Calculated properties

Task: estimate the r²SCAN result for a Ga atom (neighbours O at 1.89, 1.89, 1.94, 2.04 and 2.04 Å; nearest metal Ga at 3.08 Å; 3.77 Å from the defect) at interstitial H (charge +1; as a hydroxyl; nearest metals In at 2.6 Å, In at 2.8 Å, In at 2.8 Å, Ga at 3.3 Å and In at 3.6 Å) in In-Ga-O in the amorphous phase (In:Ga at. ratio 2:1) (remark: not checked against measurements; a learned potential made the glass; without the cell's charged background, about 0.2 eV higher per unit of positive charge; with the core hole its sign may differ).
Answer: initial-state Ga 1s binding-energy shift (relative to its element's mean in the defect-free film) 0.12 eV and initial-state Ga 1s binding-energy shift (relative to the same atom without the defect) -0.30 eV

Task: estimate the DD-PBE0 on HSE06 geometries result for Ga-site Ca in alpha-gallium mononitride (charge +1, spin 1, about Cs symmetry, nucleus: Ga with 4 N at 1.91 to 1.98 Å, 1.98 Å from the atom with the most spin, mean of 2 alike) (remark: the isotropic part lacks core polarization).
Answer: isotropic ⁶⁹Ga hyperfine coupling a -41.8 MHz and axial ⁶⁹Ga hyperfine coupling b (A∥ = a + 2b) 0.90 MHz

Q: What does r2SCAN on HSE06 geometries give for the C-Ge pair (C$_{\mathrm{O}}$–Ge$_{\mathrm{Al}}$) in corundum (aluminium oxide) (charge +1, spin 1, about C1 symmetry, nucleus: Al with 5 O at 1.82 to 2.04 Å and 1 C at 2.11 Å, 2.11 Å from the atom with the most spin) (remark: the isotropic part lacks core polarization)?
A: The isotropic ²⁷Al hyperfine coupling a is 14.4 MHz and the axial ²⁷Al hyperfine coupling b (A∥ = a + 2b) is 4.06 MHz.

Q: What does r2SCAN+rVV10//rev-vdW-DF2 give for AlH2Cp adsorbed on Al-terminated NiAl(100) (remark: the same calculation in rev-vdW-DF2 missed its lab check; an adsorbate's ring lies on the surface, and has nearly left its metal)?
A: The formation energy (against AlH2Cp(g)) is -3.75 eV and the formation energy (against Al(s), CH4(g) and H2(g)) is 3.66 eV.

Task: estimate the HSE06 on r2SCAN geometries result for substitutional O on the Sb site at the Al-core 90° Shockley partial in aluminium antimonide (F-43m) (Burgers vector 1/6⟨112⟩, line along ⟨110⟩, glide plane (111), core structure: glide set, with the double-period reconstruction, one defect per 17.5 Å of line) (remark: the same calculation in r2SCAN missed its lab check in Si; the core shifts or is rebuilt, so it depends on the defects' spacing; includes the potential of a charged line, which depends on the cell).
Answer: binding energy to the dislocation (positive if they attract, Fermi level at mid-gap, charge +1 at the core and -1 in the bulk) 1.04 eV, binding energy to the dislocation (positive if they attract, charge +1) 1.36 eV and binding energy to the dislocation (positive if they attract, charge -1) 0.97 eV

Task: estimate the LAK with a full core hole on r2SCAN geometries result for an O atom (neighbours Ga at 1.82 Å (which has 4 O), Ga at 1.89 Å (5 O), Ga at 2.00 Å (5 O)) in Ga-Zn-O in the amorphous phase (Ga:Zn at. ratio 2:1) (pristine structure from quench run 8, 1 eV line broadening, absolute energy scale set by the measured peak of ZnO) (remark: not checked against measurements; a learned potential made the glass).
Answer: peak cross-section of the O K-edge absorption (1st of 3 peaks) 0.95 Mb, peak cross-section of the O K-edge absorption (2nd of 3 peaks) 0.67 Mb and peak cross-section of the O K-edge absorption (3rd of 3 peaks) 0.83 Mb

Task: estimate the LC-ωPBE-D3(BJ)/SMD//B3LYP-D4 with no outer waters result for the aqueous-phase reaction [Ni(H$_2$O)$_6$]²⁺ + C$_6$H$_{18}$N$_4$ → [Ni(C$_6$H$_{18}$N$_4$)(H$_2$O)$_2$]²⁺ + 4 H$_2$O (ligand, in any protonation state: triethylenetetramine) (remark: the same calculation in ωB97M-V/SMD missed its lab check; the method's mean absolute error on like measurements is 10.4 log units).
Answer: log10 of the binding constant at 25 °C 33.5

Q: What does rev-vdW-DF2//r2SCAN+rVV10 give for the removal of one surface atom as ZrO2(g) on initially bare ZrN(100), after replacing 7.2 N per nm² by 2 O each (0.84 nm² cell) (remark: not checked against measurements; a rebuilt layer, which a real surface needn't reach; an upper bound)?
A: The removal energy (at the easiest site found, with any ligands taken from the surface) is 7.77 eV.

Q: What does r2SCAN ΔSCF on r2SCAN+rVV10 geometries give for an N atom (in C4H12N2Ti; bonded to 2 C and Ti) of the adsorbed product of the step Ti(NMe2)3* → Ti(NMe2)2* + NMe2* (earlier: Ti(NMe2)4 dissociates at its bond to NMe2) on bare Ir(111) (coverage 0.98 per nm²) (remark: not checked against measurements; the product may have lower forms)?
A: The core-level N 1s binding-energy shift (relative to N bonded to 2 C and Ti in gaseous Ti(NMe2)4, after adding the adsorbate-free surface's work function) is 0.34 eV, the initial-state part of the N 1s shift (relative to N bonded to 2 C and Ti in gaseous Ti(NMe2)4, after adding the adsorbate-free surface's work function) is 2.17 eV and the final-state (screening) part of the N 1s shift (relative to N bonded to 2 C and Ti in gaseous Ti(NMe2)4, after adding the adsorbate-free surface's work function) is -1.83 eV.

Task: estimate the r²SCAN result for a Zn atom (bonded to 3 O; to 4 O without the defect; 3.40 Å from the defect) at an O vacancy (charge +2; the missing O was bonded to 2 In, 1 Ga and 1 Zn; nearest metals In at 1.9 Å, Ga at 2.0 Å, In at 2.6 Å, In at 2.9 Å and Zn at 3.2 Å) in amorphous In-Ga-Zn oxide (In:Ga:Zn = 3:1:2) (remark: such values missed their lab check; a learned potential made the glass; includes a lasting rearrangement of the glass).
Answer: quadrupole coupling C_Q of ⁶⁷Zn 46.1 MHz and field-gradient asymmetry η 0.52

Q: What does r2SCAN+rVV10 give for one N2 molecule in SnO$_2$ (amorphous) (at one cell's bottleneck, in a ring of 5 Sn and 5 O atoms, centred 1.75 Å from the nearest atom of the undisturbed glass, closest contact N to O 2.25 Å, at the transition state) (remark: a learned potential made the glass; bonds of the glass change; for the intact gas, which may also react with the glass)?
A: The harmonic wavenumber of the guest with the glass held still (highest mode) is 2370 cm-1, the harmonic wavenumber of the guest with the glass held still (2nd highest mode) is 440 cm-1, the harmonic wavenumber of the guest with the glass held still (3rd highest mode) is 350 cm-1, the harmonic wavenumber of the guest with the glass held still (4th highest mode) is 240 cm-1 and the harmonic wavenumber of the guest with the glass held still (5th highest mode) is 190 cm-1.

Task: estimate the r²SCAN result for lanthanum-doped, cation-deficient Zn$_{0.67}$Mg$_{0.33}$O, hexagonal BN-like polymorph with planarity enforced, 12.5% dopant and 6.25% compensating vacancies on cation sites (0 GPa, Zn$_{23}$Mg$_{16}$La$_6$O$_{48}$ quasirandom supercell, single configuration) (remark: not checked against measurements).
Answer: lattice constant a 3.511 Å and lattice constant c 4.529 Å

Task: estimate the binary-encounter-Bethe (BEB) theory on G0W0 levels//ωB97X-D3(BJ) result for gaseous BMe2Br (name: bromodimethylborane) (remark: not checked against measurements).
Answer: total electron-impact ionization cross section at 100 eV 12.0 Å², total electron-impact ionization cross section at 200 eV 9.17 Å², total electron-impact ionization cross section at 500 eV 5.23 Å² and total electron-impact ionization cross section at 1000 eV 3.13 Å²

Task: estimate the RPBE//r2SCAN+rVV10 result for the reaction O-B(NMe2)2* + H2O → O-B(NMe2)(OH)* + HNMe2 (co-reactant's ligand exchange; following O-H* + B(NMe2)3 → O-B(NMe2)2* + HNMe2; the grafted B is bonded to one O of the surface) on α-cristobalite SiO$_2$(101) with a single-silanol density of 4.9 nm⁻² (in-plane supercell area of 1.63 nm²) (remark: not checked against measurements).
Answer: adsorption energy before reaction (negative if bound) -0.46 eV, reaction energy (from the separated reactants to the separated products) -0.91 eV, reaction energy (from the separated reactants to the separated products, at the best site found) -0.99 eV, reaction energy (from the separated reactants to the adsorbed products, before desorption) -0.67 eV and desorption energy of the gaseous product -0.24 eV

Task: estimate the GGA-PBEsol result for the band of the symmetric Mo-F stretch of F bonded to Mo (one mode per cell) at the reacting site before the step O-MoF5* + H2O → O-MoF4(OH)* + HF (earlier: MoF6 binds at O-H and loses F as HF) on hydroxylated monoclinic HfO$_2$(-111) with terminal and bridging OH densities of 2.3 and 2.3 nm⁻² respectively (in-plane cell area of 1.3 nm²) (remark: other bonds also changed, which the equation doesn't show).
Answer: mean length of the stretching bonds 1.845 Å

Q: What does rev-vdW-DF2 give for Al(N(CH3)2)3 adsorbed on Al-terminated RuAl(100) precovered with 3.1 N(CH3)2 per nm² (in-plane cell area 1.61 nm²) (remark: the layer rearranges into a higher form than its reference, and a lower one may exist; the search may have missed a lower arrangement of the layer)?
A: The net Bader charge on the adsorbate is -0.51 e, the work function change on adsorption is -0.07 eV and the highest harmonic wavenumber of the adsorbate is 3035 cm-1.

Task: estimate the rev-vdW-DF2 result for SiHCl2 adsorbed on Si-terminated NbSi2(10-12) precovered with 6.5 Br per nm² (1.53 nm² cell) (remark: the surface itself rearranges).
Answer: net Bader charge on the adsorbate -0.31 e, work function change on adsorption 0.14 eV and highest harmonic wavenumber of the adsorbate 2138 cm-1

Q: What does ωB97X-D3(BJ) give for the gas-phase ligand exchange PtH2(CH3)Cp + BH3 → PtH3Cp + BH2CH3?
A: The Pt-C distance (reacting bond in the first reactant) is 2.06 Å, the Pt-C Mayer bond order (reacting bond in the first reactant) is 0.91, the Hirshfeld charge on the Pt in the first reactant is 0.34 e, the B-H distance (reacting bond in the second reactant) is 1.20 Å, the B-H Mayer bond order (reacting bond in the second reactant) is 0.98 and the Hirshfeld charge on the B in the second reactant is 0.18 e.

Task: estimate the LC-ωPBE-D3(BJ)/SMD//B3LYP-D4 with no outer waters and a literature proton hydration energy result for the proton dissociation step [Cr(NO$_3$)(H$_2$O)$_5$]^2+ <=> [Cr(NO$_3$)(OH)(H$_2$O)$_4$]^+ + H^+ in water (ligand, in any protonation state: nitrate) (remark: the same calculation in ωB97M-V/SMD missed its lab check; the method's mean absolute error on like measurements is 4.1 log units; a structure keeps a stray imaginary mode).
Answer: pKa at 25 °C -0.8

Q: What does PW6B95-D3(BJ)//ωB97X-D3(BJ) give for the reactant complex of the gas-phase abstraction Ru(cod)(CO)3 + Cl → Ru(cyclo[CH2CH2CHCHCH2CHCHCH])(CO)3 + HCl (doublet; cod: 1,5-cyclooctadiene) (remark: not checked against measurements)?
A: The enthalpy at 298 K relative to the separated reactants is -180.7 kJ/mol.

Q: What does GGA-PBEsol give for (100) cleavage through a layer of substitutional Si on Fe sites in elemental iron (Im-3m) (silicon sheet concentration 3.22/nm², equivalent to 1 in every 4 primitive planar cells, neutral supercell, split at an interlayer distance of 1.39 Å)?
A: The largest atomic magnetic moment (at a rigid opening of 0.25 Å) is 2.39 μB, the largest atomic magnetic moment (at a rigid opening of 0.45 Å) is 2.52 μB, the largest atomic magnetic moment (at a rigid opening of 0.65 Å) is 2.59 μB, the largest atomic magnetic moment (at a rigid opening of 0.9 Å) is 2.63 μB, the largest atomic magnetic moment (at a rigid opening of 1.4 Å) is 2.78 μB and the largest atomic magnetic moment (at a rigid opening of 2.2 Å) is 2.89 μB.

Q: What does HSE give for Si on Ge's site next to a vacancy of O in rutile GeO2 (P42/mnm) (in its lowest form at each charge) (remark: not checked against measurements)?
A: The change in formation energy at a hydrostatic volume change of -1.5% (charge 0) is -26 meV, the change in formation energy at a hydrostatic volume change of +1.5% (charge 0) is 9 meV, the change in formation energy at -2% biaxial strain in the (001) plane (charge 0) is 208 meV, the change in formation energy at +2% biaxial strain in the (001) plane (charge 0) is -300 meV, the change in formation energy at -1% strain under uniaxial stress along [100] (charge 0) is 34 meV and the change in formation energy at +1% strain under uniaxial stress along [100] (charge 0) is -38 meV.

Q: What does r2SCAN-D4//ωB97X-D3(BJ) give for the gas-phase dissociative ionization e⁻ + NbCl4(NHtBu) → NbCl3(NHtBu)⁺ + Cl + 2 e⁻ (remark: not checked against measurements)?
A: The thermochemical threshold energy at 0 K is 9.97 eV.

Q: What does DD-r2SCAN give for the Y-vacancy pair (Y$_{\mathrm{Zr}}$–V$_{\mathrm{O}}$) in zircon (ZrSiO$_4$) (lowest-energy configuration for each charge state) (remark: not checked against measurements)?
A: The transition level above valence band (+1/-1) is 4.33 eV, the pressure coefficient of the transition level's height above the valence band (+1/-1) is -11 meV/GPa and the pressure coefficient of the transition level's depth below the conduction band (+1/-1) is 37 meV/GPa.